Simulation summary

compound & symmetry & system & method & remark & result \\
\hline
4H-SiC & P6_3mc & Co_i defect, 4H, Q = +1, 2 unpaired e⁻ & r2SCAN & - & smallest eigenvalue of the on-site force-constant matrix of Co 9.9 eV/Å²; intermediate principal value of the onsite force-constant tensor Φii of the cobalt atom 19.8 eV/Å²; maximum principal value of the onsite force-constant tensor Φii of the cobalt atom 19.8 eV/Å² \\
clean 2×1-reconstructed Si(001) & - & reaction GeH3C4H9(g) → GeH2C4H9* + H* (dissociative adsorption) at neighbouring atoms of two dimers in one row (bare Si and bare Si), calculated in a cell of 2.36 square nanometers & r2SCAN+rVV10 & a state with two lone dangling bonds may have a lower, spin-polarized form & newly formed Ge–Si bond distance in the final state 2.39 Å; newly formed H–Si bond distance in the final state 1.49 Å \\
Ge4SeS3 & P-1 & Rh_Ge defect, ordered alloy, Wyckoff site 2i with 2 S and 1 Se neighbors at an average distance of 2.48 Å, chemical potentials of the pure elements & HSE06 & a lower state may be missing; a hybrid suits this metal reservoir poorly; not checked against measurements & E_form (EF at midgap) -0.09 eV; most stable charge state with the Fermi level at midgap 0.00 e; E_form at the VBM (q = +1) -0.47 eV; E_form at the VBM (q = 0) -0.09 eV; E_form at the VBM (q = -1) 0.73 eV; E_form at the VBM (q = -3) 3.24 eV \\
β-Si3N4 & - & Tc_Si defect, charge +1, spin 1, about Cs symmetry, nucleus: Si with 4 N at 1.72 to 1.73 Å, 3.0 Å from the atom with the most spin, mean of 2 alike & DD-PBE0 on HSE06 geometries & - & spin density integrated over the atom's Voronoi cell 0.011 electrons \\
Ir & Fm-3m & unsupported Ø 2.15 nm nanowire with [110] axial orientation, made, longitudinal transport at 300 K, 69 atoms per period & RPBE on rescaled r2SCAN geometries & not checked against measurements & ballistic-limit conductance (chemical potential shift Δμ = -0.2 eV) 69.3 G₀; ballistic-limit conductance (chemical potential shift Δμ = -0.1 eV) 72.7 G₀; ballistic-limit conductance (chemical potential shift Δμ = +0.1 eV) 67.0 G₀; ballistic-limit conductance (chemical potential shift Δμ = +0.2 eV) 67.8 G₀ \\
amorphous InGaZnO4 with 6.9 OH per nm² & - & band of the Mo-O stretch of O bonded to Ga and Mo (mixed with the Ga-O stretch of O bonded to Ga and Mo; one mode per cell) at the reacting site after the step O-H* + MoO2Cl2 → O-MoO2Cl* + HCl, 1.2 nm² cell & rev-vdW-DF2 & one small patch, and a learned potential made the glass; the product may have lower forms & average length of the stretching bonds 1.843 Å \\
an Al vacancy near the interface of SiO2 on the polar faces of Al0.25Ga0.75N & - & 0.6 Å into the Al0.25Ga0.75N from interface 1, the metal face, (0001), of Al0.25Ga0.75N against SiO2, at a site bonded to 3 N + 1 O, Fermi level at the VBM of Al0.25Ga0.75N, against fcc Al & r2SCAN & one site in one model; includes a wider rearrangement of the stack; not checked against measurements & formation energy (q = +2) 5.39 eV; formation energy (q = +1) 6.53 eV \\
non-crystalline In–Ga–Zn oxide with [In]:[Ga]:[Zn] = 3:1:1 & - & O atom (neighbours Ga at 1.88 Å (which has 3 O), In at 2.07 Å (5 O), In at 2.10 Å (6 O); 2.94 Å from the defect) at an O vacancy (charge 0; the missing O was bonded to 2 In, 1 Ga and 1 Zn; nearest metals Ga at 1.4 Å, In at 2.0 Å, In at 2.2 Å, Zn at 2.6 Å and Ga at 3.2 Å) & LAK on r2SCAN geometries & such values missed their lab check; a learned potential made the glass; it may ionize in a larger cell & ¹⁷O quadrupolar coupling constant C_Q 4.52 MHz; EFG asymmetry parameter η 0.18 \\
rutile TiO2 supercell (16 formula units) with 1 Zn and 2 Sb substituting for Ti atoms & - & most stable ordering identified (P1), optimized at zero stress, undistorted rutile axes labeled so that a ≤ b & PBEsol & the same calculation in PBEsol on the r2SCAN+rVV10 structure missed its lab check; the rutile cell can't hold a distortion that may lower it & aa component of the electronic dielectric tensor 6.49; bb component of the electronic dielectric tensor 6.46; cc component of the high-frequency dielectric tensor ε∞ 7.73 \\
one Cs atom on suspended single-layer 1T-HfSe2 with a closest-spaced pair of V_Se, one per face & - & - & RPBE on r2SCAN+rVV10 geometries & not checked against measurements; the empty opening is metastable & activation energy for penetration of the sheet from the site where it lands 3.23 eV \\
AlN(0001), with three F for every four top Al atoms & - & ligand transfer F* + Hacac → acac* + HF, which hands acac to a top Al atom (originally bonded to 3 N and 3 F), 1.33 nm² cell & rev-vdW-DF2//r2SCAN+rVV10 & r2SCAN+rVV10 missed its lab check on barriers; a bond has opened before the start, over an unknown barrier; the barrier may be largely the molecule's release from another site; the polar slab has an unscreened field & activation barrier relative to the adsorbed state 0.55 eV; saddle-point energy relative to the separated reactants -2.74 eV; backward barrier from the adsorbed product state 0.44 eV \\
wz-GaN with a cation-site Cr concentration of 25% & - & zero external stress, random alloy modelled by one Ga36Cr12N48 SQS & LDA & not checked against measurements & unit-cell dimension a 3.152 Å; unit-cell dimension along the c axis 5.122 Å \\
gaseous GaMe2(NMe3) & - & name: dimethyl(trimethylamine)gallium & CCSD(T)//ωB97X-D3(BJ) & not checked against measurements & ionisation energy (vertical) 5.81 eV; adiabatic ionization energy (AIE) 4.72 eV; adiabatic electron affinity EA_ad 0.45 eV; vertical photodetachment energy of the anion 1.00 eV \\
non-crystalline In–Ga–Zn oxide with [In]:[Ga]:[Zn] = 3:1:2 & - & metal with a share of the trapped electrons at an O vacancy (charge 0) & LAK on r2SCAN geometries & such values missed their lab check; a learned potential made the glass; some sites include a lasting rearrangement of the glass & average magnitude of C_Q(⁷¹Ga) over 6 such Ga sites 15.6 MHz; absolute ⁷¹Ga C_Q (lowest of 6 sites where that metal is Ga) 11.1 MHz; largest magnitude of the ⁷¹Ga quadrupole coupling constant C_Q over 6 sites where the metal is Ga 22.1 MHz; 1σ spread of the ⁷¹Ga NQCC (C_Q, absolute value) across 6 Ga-occupied sites 5.0 MHz \\
Br-terminated Ge(100)-(2×1) (one Br per dimer atom) & - & etch step (*Ge)2(*GeBr)GeBr + MeOH(g) → (*Ge)2(*GeBr)Ge(OCH3) + HBr(g) (MeOH replacing Br), computational cell spanning 1.28 nm² in the surface plane & r2SCAN+rVV10 & this method missed its lab check on barriers; the saddle may be that of another motion & activation barrier relative to the adsorbed reactants 1.00 eV; saddle-point energy relative to the separated-reactant asymptote 0.76 eV; backward barrier from the surface-bound products 0.38 eV; maximum energy increase from any state to any later state along the reaction path, counting desorption 1.00 eV \\
amorphous indium tin zinc oxide (In:Sn:Zn = 1:1:1 in atomic ratio) with interstitial hydrogen & - & 150-atom model no. 2, EF = E_CBM, chemical potential from ½H2 & HSE06 & a learned potential made the glass; the activation energy is too high, to judge by measurements on In-Ga-Zn oxides & E_f + Em (lowest formation energy, long-range migration barrier), q = +1 -0.13 eV \\
shorted metal-ferroelectric-metal structure of Pca2_1 Hf0.5Zr0.5O2(001) with Ti-terminated TiN(111) as top and bottom electrodes & - & 10 cation monolayers, chemically ordered, rocksalt TiN epitaxially strained to the ferroelectric, atomically sharp interfaces, monodomain, P referenced to the Fm-3m fluorite phase & PBEsol on r2SCAN+rVV10 geometries & the same calculation in HSE06 missed its lab check; the film became distorted at an interface & electron Schottky barrier height with polarization pointing toward the interface 0.33 eV \\
surface step Cu(dmap)2* → Cu(CH3N(CH3)CH2CH(CH2)O)(dmap)* + H* on the Al-terminated θ-CuAl2(001) surface with a precoverage of 2.7 C2H5 per nm² & - & 1.83 nm² cell, dmap: 1-dimethylamino-2-propoxide & harmonic transition-state theory on optB88-vdW//rev-vdW-DF2 & the same calculation in rev-vdW-DF2 missed its lab check on clean surfaces' barriers; the surface itself rearranges; may be too fast, as any rise to the separated fragments isn't counted & log10 of the reactive uptake coefficient at 300 °C, excluding site blocking by the layer 0.0 \\
In2O3 (Ia-3) with Se on 2.08% of the O sites (9.5×10²⁰ cm⁻³) & - & periodic array of neutral dopants, at the undoped r2SCAN lattice, no spin-orbit coupling & TASK on r2SCAN geometries & not checked against measurements & calculated average second-lowest impurity-band energy in the gap above the valence-band edge 0.50 eV; calculated E_min − E_VBM of the second-lowest impurity band in the gap 0.46 eV; calculated top of the second-lowest impurity band in the gap above the valence band edge 0.54 eV; occupation of the second in-gap impurity band counted up from the lowest 100 %; Se character of the second-lowest impurity band in the band gap 26 %; Se-neighbor share of the second-lowest in-gap impurity band 9 % \\
sapphire (Al2O3) & - & Ta_Al defect, M_tot = 1 μ_B at q = +1, M_tot = 2 μ_B at q = 0 & HSE06 + one-dimensional multiphonon theory & other routes probably dominate; depends on where the coupling is taken; such values missed their lab check badly, and real capture can be far faster & direct multiphonon-emission cross section for conduction-band electron capture at room temperature, q = +1 1.3e-17 cm²; direct multiphonon-emission cross section for conduction-band electron capture at 150 K, q = +1 1.7e-17 cm²; direct multiphonon-emission cross section for conduction-band electron capture at 450 K, q = +1 1.7e-17 cm²; electron trapping coefficient at room temperature via direct multiphonon emission, trap charge state +1 prior to capture 2.4e-10 cm³/s; local Arrhenius activation energy of the electron-capture cross-section σn at about 300 K, trap charge +1 before capture 0.01 eV \\
the gas-phase reaction Ti(nPr)(OMe)3 → Ti(OMe)3 + nPr & - & - & a collision-limit estimate on PBE0-D3(BJ) & not checked against measurements & log10 k∞ (s⁻¹), upper bound, 200 °C -3.3; log10 k∞ (s⁻¹), upper bound, 300 °C 0.9; log10 k∞ (s⁻¹), upper bound, 400 °C 3.8 \\
near-interface Si dangling bond backed by three O, SiO2 on Si0.5Ge0.5(001) strained to Si & - & 3.6 Å into the amorphous SiO2 from interface 2, total charge 0, reaction: Si-H + H2O → Si-OH + H2 & r2SCAN+rVV10 + transition-state theory with a kT/h prefactor & one path at one site in one model; an end point may not be fully relaxed; not checked against measurements & log10 of the ZPE-corrected forward rate constant in s⁻¹ at 125 °C -4.2; log10 of the ZPE-corrected forward rate constant in s⁻¹ at 400 °C 3.0 \\
amorphous indium gallium oxide with an atomic In:Ga ratio of 2:1 & - & In atom (bonded to 5 O; 3.85 Å from the defect) at an O vacancy (charge +2; the missing O was bonded to 1 In and 2 Ga; nearest metals Ga at 2.6 Å, In at 2.7 Å, In at 2.9 Å, Ga at 2.9 Å and Ga at 3.5 Å) & r2SCAN & not checked against measurements; a learned potential made the glass; includes a lasting rearrangement of the glass; without the cell's charged background, about 0.2 eV higher per unit of positive charge; with the core hole its sign may differ & initial-state contribution to the In 1s binding energy shift from the average over In atoms in the defect-free film -0.20 eV; In 1s binding energy shift in the initial-state approximation, relative to the same atom without the defect -0.37 eV \\
o-HfO2 & Pca2_1 & C_O–Ti_Hf center, charge -1, spin 1/2, on the O site with 3 Hf at a mean 2.10 Å, about C1 symmetry, nucleus: C with 1 Ti at 1.89 Å and 2 Hf at 2.24 to 2.25 Å, part of the defect and with the most spin & PBEsol on HSE06 geometries & this charge is never the stable one; the electron may be partly the host's own & carbon-13 contact hyperfine coupling 31.1 MHz; anisotropic ¹³C HFC A_aniso (A∥ = A_iso + 2A_aniso) 47.3 MHz; spin density integrated over the atom's Voronoi cell 0.600 electrons \\
gaseous BMe2Ph⁻ & - & doublet, anion of: dimethyl(phenyl)borane & ωB97X-D3(BJ) & more diffuse functions might bind the anion more & min. B-C distance (centre to ligand) 1.512 Å; maximum B–C distance (central atom to ligand) 1.613 Å; min ∠C-B-C 114 °; largest C–B–C bond angle 123 ° \\
Cu(C2H5)(ads) → Cu(C2H4)(ads) + H(ads) on Al/Cu-terminated η2-CuAl(001) in the b < c < a axis setting & - & - & r2SCAN+rVV10//rev-vdW-DF2 & the same calculation in rev-vdW-DF2 missed its lab check; the barrier may be too low, as DFT didn't follow the whole path & Ea from the adsorbed reactant 0.91 eV \\
rutile TiO2 & P4_2/mnm & vanadium substituting for Ti, M_tot = 0 μ_B at q = +1, M_tot = 1 μ_B at q = 0 & HSE06 & depends on the cell's size & E(0/+1) - E_VBM 1.66 eV; E_CBM - E(0/+1) 1.76 eV \\
InGaZnO4:Ce (R3m, 11.1% substitution on the Zn site, [Ce] = 1.4×10²¹ cm⁻³) & - & Ga and Zn ordered into separate layers, periodic impurities in the neutral charge state, lattice vectors from r2SCAN before doping, SOC off & HSE06 on r2SCAN geometries & not checked against measurements & ratio of doped to pristine band group velocity at the Fermi level, with supercell folding corrected for 1.01; unfolded spectral weight at the Fermi wave vector kF 95 %; relative Ce weight in the band's Fermi-surface states 1.1 %; wavefunction weight of the undoped band on the replaced atom at kF 0.9 % \\
cubic diamond (C) & - & B_C–Ge_C center, charge 0, spin 1/2, about C3v symmetry, nucleus: C with 1 B at 1.54 Å and 3 C at 1.54 Å, 1.54 Å from the atom with the most spin, mean of 3 alike & DD-PBE0 on HSE06 geometries & - & carbon-13 contact hyperfine coupling 0.28 MHz; anisotropic ¹³C HFC A_aniso (A∥ = A_iso + 2A_aniso) 5.07 MHz; spin density integrated over the atom's Voronoi cell 0.035 electrons \\
all-amorphous Al2O3-on-InGaZn4O7 stack & - & O atom (bonded to 1 Ga at 1.86 Å and 3 Zn at 2.00 to 2.11 Å; 3.3 Å from the defect's centre; 4.2 Å into the amorphous InGaZn4O7 from the interface) at an O vacancy (charge +2; 1.0 Å into the amorphous InGaZn4O7 from the interface) in a stack & HSE06 & one small model of the interface; includes a wider rearrangement of the stack & ground-state intrinsic atomic orbital charge q_IAO of O -1.15 e \\
NiSi2 & Fm-3m & randomly distributed Cl_Si substitutional defects, 2.9 defects per 100 lattice sites, i.e. 4% of the Si sublattice & PBEsol & many defects may have changed form on relaxing & d_min(Cl–Cl) 2.79 Å; minimum Cl–Ni nearest-neighbor distance 2.18 Å; minimum Cl–Si nearest-neighbor distance 2.10 Å; d_min(Ni–Ni) 3.53 Å; minimum Ni–Si nearest-neighbor distance 2.20 Å; d_min(Si–Si) 2.47 Å \\
a single Ti adatom on Cu(110) under 3% of biaxial tension & - & - & r2SCAN+rVV10 & this method missed its lab check on metal adatoms; one such structure, met by chance & adsorption energy relative to the gas-phase atom after incorporation into or restructuring of the surface -4.396 eV \\